Task: estimate the PBEsol+DMFT result for W5CrN6 (P3m1, no. 156).
Answer: max. long-lived d moment (PM state) 1.882 Bohr magnetons and maximum equal-time d-shell moment 2.466 Bohr magnetons

Task: estimate the HSE06 result for Zr substituting for Nb in HfTaNb (P3m1) (1 in 9).
Answer: substitution energy E_sub 0.13 eV

Q: What does HSE06 give for the (110) surface of Ti3TaRu4 (P4/mmm) (10.9 Å film) (remark: doubtful: it includes the strain energy of another functional's geometry)?
A: The surface energy σ is 2.75 J m-2.

Q: What does BEEF-vdW give for CoPd2Ni5(0 0 1) (Immm, no. 71) (slab thickness = 22.5 Å)?
A: The theoretical electronic band gap is 0.00 eV.

Task: estimate the PET-OMat-S (machine-learned potential) result for BaZrP2 (C2/m).
Answer: incompressibility 72 GPa

Experimentally, Co2Si (Pnma) has a density of 7.28 g/cm³ (273 K).
Task: estimate the PBEsol result for dicobalt silicide (Co2Si) (P6_3/mmc, no. 194).
Answer: crystallographic density Dx 7.833 g/cm³, average distance from each atom to its closest neighbor 2.285 Å and avg. distance from Co to its 8 NNs 2.442 Å

Task: estimate the r2SCAN result for the (001) surface of TaIr (Pmma) (9.6 Å film).
Answer: work function φ 4.23 eV

Q: What does LDA give for L12 Pt3Ag(3 1 1) (slab thickness = 7.1 Å)?
A: The work function φ is 5.62 eV.

Q: What does vdW-DF3-opt1 give for InGaS2(0 1 0) (P2_1/m, no. 11) (slab thickness = 11.0 Å)?
A: The conduction band minimum below the vacuum level is 3.82 eV.

Q: What does LDA give for SrPd2Al(0 1 0) (Pmmn, no. 59) (slab thickness = 13.8 Å) (remark: doubtful: it includes the strain energy of another functional's geometry)?
A: The surface energy σ is 1.32 J m-2.

Task: estimate the HSE06 result for CoSbTe (P2_1/c, no. 14).
Answer: theoretical electronic band gap 0.00 eV

Q: What does TM give for a neutral Zn-site vacancy (V_{Zn}) (next to 12 Zn) in Zn7Al (Fm-3m, no. 225) (32-atom cell, Al-rich growth conditions) (remark: doubtful: it includes the strain energy of another functional's geometry)?
A: The formation enthalpy is 0.74 eV.

Task: estimate the PBEsol+SOC result for SrFeCoSi2(1 0 0) (I-4m2, no. 119) (slab thickness = 5.9 Å).
Answer: near-Fermi-level density of states (DOS, window half-width ≈ 0.2 eV) 0.771 states/eV per atom, maximum spin magnetic moment on a single atom 1.708 Bohr magnetons and max. abs. orbital moment on a single atom 0.052 Bohr magnetons

Q: What does PBEsol give for a neutral In vacancy (site 1 of 4) in In4Ga4P7As (P1) (32-atom cell)?
A: The mean radial displacement of the defect's first coordination shell (positive outward) is -0.464 Å and the maximum atomic displacement in the host lattice is 0.802 Å.

Q: What does r2SCAN give for Ag2Cu4Al (R3m)?
A: The near-Fermi-level density of states (DOS, window half-width ≈ 0.4 eV) is 0.281 states/eV per atom.

Q: What does PBEsol give for the (001) surface of RbNaMgO2 (C2/c) (4.6 Å film)?
A: The IP is 3.31 eV.

Task: estimate the MACE-MPA-0 (machine-learned potential) result for VRuNiGa(1 0 0) (I-4m2, no. 119) (slab thickness = 3.8 Å).
Answer: surface energy σ 1.93 J m-2

Task: estimate the PBEsol result for Y2CrMoCSi2(0 1 0) (Cm, no. 8) (slab thickness = 9.3 Å).
Answer: surface energy σ 2.32 J m-2

Q: What does r2SCAN+rVV10 give for a Co-for-Fe substitution (Co_{Fe}) in FePt6Cu (P4/mmm, no. 123) (substituted fraction x = 1/4)?
A: The near-Fermi-level density of states (DOS, window half-width ≈ 0.4 eV) is 0.774 states/eV per atom, the DOS spin polarization near EF is -5.57 %, the net μ_spin per cell is 16.87 Bohr magnetons and the maximum spin magnetic moment on a single atom is 3.548 Bohr magnetons.

Task: estimate the LDA result for Sr2Ag2In (P4/mbm).
Answer: near-Fermi-level density of states (DOS, window half-width ≈ 0.2 eV) 0.573 states/eV per atom

Task: estimate the rSCAN result for Rb2CoI4 (P21/m).
Answer: maximum spin magnetic moment on a single atom 2.457 Bohr magnetons

Task: estimate the PBEsol+D3(BJ) result for a neutral Zn vacancy (site 3 of 6) in MgZn6Se7 (R3m) (42-atom cell).
Answer: theoretical widest gap in the density of states around EF 1.065 eV and theoretical E_LUMO − E_HOMO 0.000 eV

Q: What does rev-vdW-DF2 give for Sc2TiRu3Si3(0 1 0) (Amm2, no. 38) (slab thickness = 17.4 Å)?
A: The near-Fermi-level density of states (DOS, window half-width ≈ 0.2 eV) is 0.550 states/eV per atom.

Q: What does MACE-MPA-0 (machine-learned potential) give for the (10-10) surface of Ca2RhZn3 (P63/mmc) (13.8 Å film)?
A: The surface energy σ is 0.69 J m-2.